Simulation summary

r2SCAN with HSE06 band edges predicts that a H interstitial (H$_{i}$) in Li$_{4}$SeO$_{5}$ (C2/c) has an emission FWHM at room temperature for hole capture in charge state 0 of 0.87 eV.

r2SCAN+rVV10 with HSE06 band edges gives a H dopant on a S site (H$_{S}$) in 2H-MoS$_{2}$ an emission FWHM at room temperature for hole capture in charge state -1 of 0.18 eV.

r2SCAN with HSE06 band edges gives O vacancy in TeO3 (R-3c) an emission FWHM at room temperature for hole capture in charge state +1 of 0.61 eV.

r2SCAN with HSE06 band edges predicts that an Al dopant on a Zr site (Al$_{Zr}$) in alpha-ZrW$_{2}$O$_{8}$ (remark: further charges may be stable) has a 300 K emission peak width (FWHM) for capture of a CBM electron by the 0 charge state of 0.80 eV.

r2SCAN with HSE06 band edges predicts that a N dopant on an O site (N$_{O}$) in Ca$_{3}$SbBO$_{3}$ (P6$_{3}$/mmc) (remark: further charges may be stable) has a 300 K emission peak width (FWHM) for capture of a CBM electron by the 0 charge state of 0.57 eV.

r2SCAN+rVV10 with HSE06 band edges gives Na vacancy in CsNaTe (P4/nmm) (remark: further charges may be stable) a 300 K emission peak width (FWHM) for capture of a CBM electron by the 0 charge state of 0.33 eV.

r2SCAN with HSE06 band edges predicts that a Li dopant on a Sr site (Li$_{Sr}$) in SrSnV$_{2}$O$_{8}$ (C2/c) (remark: further charges may be stable) has a 300 K emission peak width (FWHM) for capture of a CBM electron by the 0 charge state of 0.64 eV.

r2SCAN with HSE06 band edges gives a Mg dopant on a Cu site (Mg$_{Cu}$) in chalcopyrite CuBSe$_{2}$ (I-42d) an emission FWHM at room temperature for hole capture in charge state 0 of 0.40 eV.

r2SCAN with HSE06 band edges gives a vacant Ga site (Va$_{Ga}$) in SrLaGaO$_{4}$ (I4mm) a 300 K emission peak width (FWHM) for capture of a CBM electron by the -2 charge state of 0.51 eV.

r2SCAN with HSE06 band edges predicts that Ga vacancy in Ga4AsP3 (P-43m) (remark: further charges may be stable) has an emission FWHM at room temperature for hole capture in charge state -3 of 0.23 eV.

r2SCAN with HSE06 band edges predicts that a vacant Ge site (Va$_{Ge}$) in Cu$_{2}$CdGeSe$_{3}$S (Cm) has a 300 K emission peak width (FWHM) for capture of a CBM electron by the +2 charge state of 0.25 eV.

r2SCAN with HSE06 band edges gives a Li dopant on a Zn site (Li$_{Zn}$) in BiZn$_{2}$VO$_{6}$ (P-1) (on the 2i (0.28, 0.39, 0.67) site) a 300 K emission peak width (FWHM) for capture of a CBM electron by the 0 charge state of 0.57 eV.

r2SCAN with HSE06 band edges predicts that a C dopant on a N site (C$_{N}$) in Ga$_{3}$AlN$_{4}$ (P-43m) (remark: further charges may be stable) has a 300 K emission peak width (FWHM) for capture of a CBM electron by the 0 charge state of 0.48 eV.

r2SCAN+rVV10 with HSE06 band edges predicts that a vacant Th site (Va$_{Th}$) in Rb$_{4}$Th$_{2}$(P$_{2}$Se$_{6}$)$_{3}$ (P-1) (on the 2i (0.19, 0.78, 0.28) site) (remark: further charges may be stable) has a 300 K emission peak width (FWHM) for capture of a CBM electron by the -1 charge state of 0.37 eV.

r2SCAN with HSE06 band edges predicts that a Ti dopant on a Ta site (Ti$_{Ta}$) in CaTa$_{2}$O(P$_{4}$O$_{13}$)(P$_{2}$O$_{7}$) (C2/m) (Wyckoff position 4g (0, 0.24, 0)) (remark: further charges may be stable) has a 300 K emission peak width (FWHM) for capture of a CBM electron by the 0 charge state of 0.86 eV.

r2SCAN with HSE06 band edges predicts that N on O's site in SrBi2Nb2O9 (Cmc21) (site 8b at 0.08 0.48 0.2) (remark: further charges may be stable) has a 300 K emission peak width (FWHM) for capture of a CBM electron by the 0 charge state of 0.64 eV.